Simulation summary

A Zr dopant on a Sc site (site 3 of 3) in orthorhombic ordered Sc$_{0.75}$In$_{0.25}$N in Cmmm (1 in 12) was studied in GGA-PBEsol, where its ΔE$_{sub}$ equals 0.13 eV.
Within GGA-PBEsol, rhombohedral N1 Ti3 in R$\bar{3}$c is found to have a frequency of the lowest Γ-point optical mode (negative values denote imaginary frequencies) of 154.7 cm^-1.
the (100) orthorhombic Au1 Cu5 surface in Cmmm (9.2 Å film) was studied in HSE (remark: doubtful: it includes the strain energy of another functional's geometry), where its surface energy per unit area equals 1.34 J/m2.
the (010) monoclinic Ag1 As3 Ge2 surface in Cc (12.2 Å film) was studied in vdW-DF-cx, where its EA equals 4.57 eV.